{"compound": "lone Sn atom adsorbed on Cl-covered Si(100)-2×1 (two Cl per dimer, one on each Si atom)", "method": "r2SCAN+rVV10", "remark": "may depend on the cell and k-mesh", "distance to the nearest Cl atom (at the easiest hop's saddle) [Å]": 2.65, "height above the clean surface's outermost atom (at the easiest hop's saddle) [Å]": 1.78, "Bader charge (at the easiest hop's saddle) [e]": 0.70, "magnitude of its Hirshfeld spin moment (at the easiest hop's saddle) [μB]": 0.87}